Computed values

α-AlF3(01-12) at the hexacoordinated surface site, reaction Al* + F* + Al(CH3)3(g) → Al(CH3)* + AlF(CH3)2(g) at a top Al atom (originally bonded to 6 F), surface unit cell of 1.92 nm² by rev-vdW-DF2//r2SCAN+rVV10 (remark: not checked against measurements) → energy change on ligand uptake -0.09 eV
In2O3 (amorphous), In atom (bonded to 5 O; 3.99 Å from the defect) at an O vacancy with one H 3.3 Å away (charge -1; as H on metal; the missing O was bonded to 3 In; the metals nearest to the vacant site are In at 1.4 Å, In at 1.9 Å, In at 2.3 Å, In at 3.1 Å and In at 3.8 Å) by HSE06 on r2SCAN geometries (remark: such values missed their lab check, which had only other elements; a learned potential made the glass; metals trap two of the electrons, and in HSE06 such forms are almost never as stable as charge +1) → ¹¹⁵In C_Q 333 MHz
(-111)-oriented monoclinic HfO2 with a hydroxylated surface holding 2.3 terminal OH, 2.3 bridged OH and 2.3 H2O per square nanometre, N atom (in C12H33HfN4; bonded to H, 2 C and Hf) of reacted Hf(NEtMe)4 (turned into C12H33HfN4 (with H from the slab, on Hf and O)), areal coverage of 0.76 per square nanometer by r2SCAN ΔSCF on r2SCAN+rVV10 geometries (remark: its lab check passed, but had no case like this; other products may be lower) → N 1s binding energy (referenced to the vacuum level of the adsorbate-free surface, calibrated to one measured line) 404.61 eV
Ge, nearest-neighbor P_Ge–V_Ge pair, at the measured lattice, charge -2, spin 1/2, about Cs symmetry, nucleus: Ge with 4 Ge at 2.46 to 2.53 Å, 2.53 Å from the atom with the most spin, mean of 2 alike by PBEsol on HSE06 geometries (remark: probably depends on the cell's size; sensitive to the k-mesh; the isotropic part lacks core polarization) → ⁷³Ge Fermi contact hyperfine interaction -21.2 MHz, b(⁷³Ge) (hyperfine tensor with A∥ = a + 2b) -2.65 MHz
hydroxylated monoclinic ZrO2(-111), with 4.5 bridging OH per nm², Hf atom (bonded to 3 N and 2 C, and to 2 O of the surface) of intact adsorbed HfCp(NMe2)3, coverage 0.75 per nm² by HSE06 ΔSCF on r2SCAN+rVV10 geometries (remark: not checked against measurements; partly dissociated, with a bond stretched by over 18%; at best metastable, as a reacted form is lower; a bond of the surface opens; less sure for a transition metal in a compound) → Hf 4f7/2 BE shift vs. Hf bound to 3 N and 5 C in CpHf(NMe2)3 vapor 0.29 eV
ZnSe (zinc selenide), As_Se defect, total magnetic moment 1 μB for q = 0 and 0 μB for q = -1 by HISS (remark: the carrier changes its orbital on the way; such barriers missed their lab check, and real ones can be far lower) → classical electron trapping barrier from configuration-coordinate potential energy curves, defect charge 0 before capture 0.68 eV, Marcus activation energy for electron capture by the defect in charge state 0 1.26 eV, nonradiative hole capture barrier in the Marcus approximation, charge state -1 before capture 0.03 eV
stibnite Sb2S3 in Pnma, Cr on Sb's site, on the 4c site with 5 S neighbours at a mean 2.70 Å, in the growth that favours it most, with chemical potentials relative to the elements of -1.99 eV for Cr and 0 eV for Sb by r2SCAN+rVV10 with HSE06 band edges (remark: not checked against measurements) → formation energy (charge 0, Fermi level at VBM) 0.90 eV, formation energy (charge -1, Fermi level at VBM) 2.28 eV, formation energy (charge -3, Fermi level at VBM) 5.43 eV, formation energy with the Fermi level at midgap 0.90 eV
bare amorphous Al2O3, one impact of a neutral 50 eV Ar atom, incident along the normal, on a line that passes 0.79 Å from O 0.6 Å below the top and 0.88 Å from Al 1.2 Å below the top, slab at 0 K by PBEsol on r2SCAN geometries (remark: not checked against measurements; one trajectory, not a mean; a learned potential made the glass) → net energy change of the relaxed slab plus any departed species at rest, relative to the pristine slab and the free projectile 1.31 eV
gas-phase dissociation TeCl(OSiMe3) → TeCl + OSiMe3 by ωB97M-V//ωB97X-D3(BJ) (remark: not checked against measurements) → BDE(0 K) 2.79 eV
amorphous InGaO_x (In/Ga = 3/1), O atom (bonded to 4 In; 3.84 Å from the defect) at interstitial H (charge +1; as a hydroxyl; nearest metals In at 2.6 Å, In at 2.6 Å, In at 2.6 Å, In at 2.8 Å and In at 3.2 Å) by LAK on r2SCAN geometries (remark: such values missed their lab check; a learned potential made the glass; includes a lasting rearrangement of the glass; the sign means little, as η is near 1) → ¹⁷O QCC (C_Q) 3.18 MHz
lone Ir adatom at a square-microfaceted A step on Pt(111) by transition-state theory on PBEsol (remark: the same calculation in r2SCAN+rVV10 missed its lab check on barriers; functionals disagree on its spin; the prefactor is assumed, and may be tenfold off; only a scale, as the barrier is under 3 kT) → exchange rate per path for step descent at 250 °C 3.3e+11 s⁻¹, exchange rate per path for step descent at 400 °C 5.4e+11 s⁻¹
NH3-assisted hydrolysis of the Si–Ge bond in the SiGe cluster model Si(GeH3)2(OH)-GeH3 in aqueous solution, explicit solvation by 3 extra waters, 1 molar etchant, direct channel, not via an adduct by ωB97M-V/SMD//B3LYP-D4 (remark: this method missed its lab check; ωB97M-V's barriers for Ge and SiGe are far above those from measured etch rates) → gas-phase electronic contribution to the activation free energy at 25 °C -3.2 kJ/mol, continuum solvation contribution to the Gibbs energy of activation at 25 °C 5.5 kJ/mol, zero-point vibrational energy (ZPVE) contribution to the Gibbs energy of activation at 25 °C -1.4 kJ/mol, ΔH‡_thermal (25 °C, excl. ZPE) -0.2 kJ/mol, −TΔ‡S (25 °C) 55.8 kJ/mol
Ti(CH3)Cl3 on Al3Ti(110) with Al termination and an Ti precoverage of 17.9 per nm², 1.4 nm² surface supercell by rev-vdW-DF2 (remark: the surface itself rearranges; the program warned about an electronic state; the layer rearranges into a lower form than its reference; it may split as it lands) → adsorption-induced work function change 0.32 eV, highest harmonic vibrational frequency of the adsorbate 2858 1/cm
TiN(111), with a full layer of NH in the places of the next N, F atom (in F4S, which has no bond to the surface; bonded to S; one of 2 alike) of reacted SF6 (split into F4S (with no bond to the surface) and 2 × F (on Ti)), coverage 1.08 per nm² by PBEsol ΔSCF on r2SCAN+rVV10 geometries (remark: its lab check passed, but had no case like this; an idealized termination; other products may be lower; a charge-transfer final state, so the main line may lie higher) → F 1s core-level binding energy (CLBE, Fermi-level reference, aligned to one measured peak) 687.49 eV
gaseous SiH3(OPh), name: (phenoxy)silane by binary-encounter-Bethe (BEB) theory on Hartree-Fock orbitals with an ωB97M-V threshold (remark: this method missed its lab check) → total electron ionization (EI) cross-section maximum 17.3 Å²
rs-MgO (16-f.u. supercell, 6 Mg replaced with Be), one SQS supercell relaxed to zero stress, P1 symmetry, apc ≤ bpc ≤ cpc, monodomain, fixed-strain response at T = 0 K by DFT (LDA) (remark: not checked against measurements; the rock-salt cell is probably only metastable; the rock-salt cell is far from its ideal form; r2SCAN+rVV10 misses the rise in permittivity seen in real (Be,Mg)O films) → relative permittivity εr in the b direction from the D–E chord between ±1 MV/cm 14.6, induced polarisation along the b axis at 1 MV/cm, in the stiffer sense 1.19 μC/cm2, dielectric energy density at 1 MV/cm applied in the less easily polarised sense of the b axis 0.59 J/cm³, field-induced polarization at 1 MV/cm along b in the softer sense 1.22 μC/cm2, energy-storage density W at E = 1 MV/cm (E ∥ b, softer polarity) 0.61 J/cm³
H_i defect in amorphous Ga-Sn oxide, cation ratio Ga:Sn = 1:1, mean over sites, EF = Ec, versus ½H2 by DD-PBE0 (remark: a learned potential made the glass; not checked against measurements; some of its traps are shallow in r2SCAN, and may ionise in a larger cell) → E_form, charge state -1 -0.35 eV
gas-phase reaction Ru(CO)5 → Ru(CO)4 + CO by ωB97M-V//PBE0-D3(BJ) (remark: this method missed its lab check) → Gibbs free energy change of the reaction at 700 K and 1 bar 9 kJ/mol
amorphous InGaO_x (In/Ga = 1/2), Ga atom (bonded to 5 O; 2.99 Å from the defect) at an O vacancy (charge +2; the missing O was bonded to 1 In and 2 Ga; nearest metals Ga at 1.7 Å, Ga at 2.0 Å, In at 2.5 Å, Ga at 3.0 Å and Ga at 3.0 Å) by HSE06 on r2SCAN geometries (remark: such values missed their lab check; a learned potential made the glass) → nuclear quadrupole coupling constant C_Q of ⁷¹Ga 9.0 MHz
surface reaction CH3CH2I(ad) → CH3CHI(ad) + H(ad) on ethylbenzene-modified Mo(110) (1.7 molecules nm⁻²), 1.75 nm² cell, PhEt: ethylbenzene by r2SCAN+rVV10//rev-vdW-DF2 (remark: the same calculation in rev-vdW-DF2 missed its lab check on clean surfaces' barriers; an adsorbed state may be short-lived; the barrier may be far too high, as the path may not begin at the reactant's lowest pose; the layer rearranges into a higher form than its reference, and a lower one may exist; the search may have missed a lower arrangement of the layer; the path may rise further; only an estimate, as no saddle converged; further bonds break past the saddle; the top lies below the separated reactants or products) → reverse activation barrier from the separately adsorbed products -1.27 eV
bare GaN(10-10), ordered monolayer of the carboxylic acid C5H10O2 (R-COOH → RCOO* + H*, R = butyl, H* on a surface anion), 3.04 molecules per nm², 1 per cell by rev-vdW-DF2 (remark: this kind of calculation missed its lab check) → SAM thickness (uncoated surface's top atom to molecules' top atom, H atoms excluded) 3.8 Å
In-Ga-Zn oxide (amorphous, 3:2:1 metal atomic ratio), O atom (bonded to 2 In and 1 Ga; to 2 In and 2 Ga without the defect; 2.90 Å from the defect) at an O vacancy holding one H (charge +1; as H on metal; the missing O was bonded to 1 In, 2 Ga and 1 Zn; nearest metals Ga at 1.9 Å, In at 2.4 Å, Zn at 2.5 Å, Ga at 2.6 Å and Ga at 3.5 Å) by HSE06 on r2SCAN geometries (remark: such values missed their lab check; a learned potential made the glass) → ¹⁷O QCC (C_Q) 2.06 MHz
bare Al(111), surface Al atom (bonded to 9 Al, and to O and N of the adsorbate; 0.2 Å above the adsorbate-free surface's top heavy atom) beside intact adsorbed NO, coverage 0.91 per nm² by PBEsol ΔSCF on r2SCAN+rVV10 geometries (remark: its lab check passed, but had no case like this; at best metastable, as a reacted form is lower) → Al 2p3/2 core-level binding energy (CLBE, Fermi-level reference, aligned to one measured peak) 72.91 eV, EB(Al 2p3/2) − EB(substrate Al 2p3/2) 0.26 eV
one Pt atom adsorbed on the Co(0001) slab with an applied equibiaxial tensile strain of 3% by transition-state theory on r2SCAN+rVV10 with RPBE's prefactor (remark: not checked against measurements) → hop frequency per pathway in the easiest direction at 25 °C 4.3e+10 s⁻¹